Computed values

[PBE] Ir2P (space group Fm-3m), (111) surface, 9.7 Å film: surface energy = 1.82 J/m²
[PET-MAD-S 1.6 (machine-learned potential)] galena (lead monosulfide), (001)-oriented surface, film thickness 9.0 Å: surface energy = 0.33 J/m²